Formula; Symmetry; System; Theory; Remark; Isotropic ¹¹B hyperfine coupling a [MHz]; Axial ¹¹B hyperfine coupling b (A∥ = a + 2b) [MHz]; Quadrupole coupling eQVzz/h of ¹¹B [MHz]; Net spin on the atom (in its Voronoi cell) [electrons]
h-BN; P63/mmc; C on B's site next to Mg on B's site, at the measured lattice, charge -1, spin 1/2, about C1 symmetry, nucleus: B with 3 N at 1.44 to 1.46 Å, 2.48 Å from the atom with the most spin; PBEsol on HSE06 geometries; this charge is never the stable one; 2.78; 2.99; 3.07; 0.044